Q: What does LAK ΔSCF on r2SCAN geometries give for a random atom in amorphous phase of InGaZnO4 (270 K/ps quench) (pristine) (remark: not checked against measurements; a learned potential made the glass)?
A: The average O 1s binding energy shift of the 7 O atoms coordinated by 1 In, 1 Ga and 2 Zn, with respect to the O average in the defect-free film is 0.20 eV, the site-averaged oxygen 1s core-electron binding energy shift (ΔCEBE) for the 3 sites bonded to 1 indium and 2 zinc atoms, relative to the oxygen mean in the defect-free film is -0.89 eV, the site-averaged oxygen 1s core-electron binding energy shift (ΔCEBE) for the 5 sites bonded to 1 indium and 3 zinc atoms, relative to the oxygen mean in the defect-free film is -0.07 eV, the Zn 2p ⟨ΔEb⟩ over 16 sites (zero at the mean Zn binding energy of the film without defects) is -0.05 eV, the ΔBE(Zn 2p) relative to the Zn mean in the defect-free film (min of 16 sites) is -0.54 eV and the Zn 2p core-level binding energy shift relative to the Zn average in the defect-free film (maximum over 16 sites) is 0.57 eV.